Calculations on (cyclopentadienyl)trimethoxohafnium adsorbed on a full inhibitor layer of butanethiol (bound by BuSH → C4H9S* + ½ H2; 6.1 per nm²) on bare W(110) (1.48 nm² cell, gas at 10 Pa) with transition-state theory on optB88-vdW//r2SCAN+rVV10 (remark: not checked against measurements; with estimated vibrations) yield a lg θeq for molecular adsorption at 250 °C, with no reactions considered of -9.6.

Calculations on WOCl4 adsorbed on a full inhibitor layer of butanethiol (bound by BuSH → C4H9S* + ½ H2; 5.6 per nm²) on clean TiN(100) surface (surface cell area 1.78 nm², p = 10 Pa) with transition-state theory on r2SCAN+rVV10 (remark: not checked against measurements; the adsorbed precursor is ionized, so this holds only at about one per cell; the reference layer relaxed to a lower form; with estimated vibrations) yield a lg θeq for molecular adsorption at 400 °C, with no reactions considered of -7.9.

With transition-state theory on rev-vdW-DF2//r2SCAN+rVV10, we obtain for (cyclopentadienyl)tris(dimethylamido)hafnium adsorbed on a full inhibitor layer of octylphosphonic acid (bound by OctPO3H2 + OH* → PC8H17O3* + H* + H2O; 5.0 per nm²), less one molecule per cell, on a-HfO2 (6.7 OH/nm²) (surface cell area 1.19 nm², p = 10 Pa) (remark: not checked against measurements; one patch of a glass that a learned potential made; the reference layer relaxed to a lower form; with estimated vibrations) a lg θeq for molecular adsorption at 250 °C, with no reactions considered of -9.1.